{"compound": "gas-phase dissociative electron attachment e⁻ + MeNH2 → NHMe⁻ + H", "system": "parent molecule: methylamine", "method": "CCSD(T)//ωB97X-D3(BJ)", "remark": "not checked against measurements", "thermochemical threshold energy at 0 K [eV]": 3.77}
{"compound": "NH3 on Pt(111)", "system": "cell cross-section 1.29 nm^2", "method": "optB88-vdW//rev-vdW-DF2", "mean adsorption energy per adsorbate (negative if bound) (0.8 per nm²) [eV]": -1.17, "mean adsorption energy per adsorbate (negative if bound) (3.1 per nm²) [eV]": -0.91, "mean adsorption energy per adsorbate (negative if bound) (4.7 per nm²) [eV]": -0.71}
{"compound": "TiCl4-adsorbed hydroxylated bixbyite Y2O3 (111) surface, 3.1 bridging OH groups/nm²", "system": "0.52 intact molecules per nm²", "method": "ωB97M-V//r2SCAN+rVV10", "remark": "not checked against measurements; at best metastable, as a reacted form is lower in r2SCAN+rVV10", "adsorption energy (negative if bound) [eV]": -3.45}
{"compound": "tetragonal Ca2Pd3Sb4", "space_group": "I4/mmm, No. 139", "system": "geometry optimized at the r²SCAN level", "method": "LAK", "product ρλ of resistivity and mean free path (constant mean free path, along a) [×10⁻¹⁶ Ω m²]": 14.3, "product ρλ of resistivity and mean free path (constant mean free path, along c) [×10⁻¹⁶ Ω m²]": 101, "product ρλ of resistivity and mean free path (constant mean free path, from the conductivity's mean over directions) [×10⁻¹⁶ Ω m²]": 20.0}
{"compound": "monoclinic ordered Ga0.125Al0.875N", "space_group": "Cm, No. 8", "system": "Mg_Al center, ordered alloy, Wyckoff position 2a, coordinated by 4 N at an average distance of 1.90 Å", "method": "DD-RSH-CAM", "distance from the Mg atom to its nearest neighbour, N (charge 0) [Å]": 1.99, "displacement of the Mg atom from the lattice site (charge 0) [Å]": 0.14, "distance from the Mg atom to its nearest neighbour, N (charge -1) [Å]": 2.02, "displacement of the Mg atom from the lattice site (charge -1) [Å]": 0.01}
{"compound": "Rh(CH3C(CH2)CH3)Cl2 adsorbed on Al/Rh-terminated RhAl(110)", "method": "rev-vdW-DF2", "remark": "some starts fell apart, so it may be short-lived", "net Bader charge on the adsorbate [e]": -1.29, "work function change on adsorption (one adsorbate per 1.01 nm²) [eV]": -0.69, "highest harmonic wavenumber of the adsorbate [cm-1]": 3109}
{"compound": "amorphous indium gallium zinc oxide with an atomic ratio of In:Ga:Zn = 4:1:1", "system": "Ga atom (bonded to 5 O; 3.67 Å from the defect) at interstitial H (charge +1; as a hydroxyl; nearest metals Ga at 2.5 Å, In at 2.5 Å, In at 2.5 Å, Zn at 2.7 Å and In at 3.3 Å)", "method": "r2SCAN", "remark": "not checked against measurements; a learned potential made the glass; without the cell's charged background, about 0.2 eV higher per unit of positive charge; with the core hole its sign may differ", "initial-state Ga 1s binding-energy shift (relative to its element's mean in the defect-free film) [eV]": -0.04, "initial-state Ga 1s binding-energy shift (relative to the same atom without the defect) [eV]": 0.06}
{"compound": "gaseous SrCl", "system": "name: strontium monochloride", "method": "ωB97X-D3(BJ)", "Sr-Cl distance [Å]": 2.563}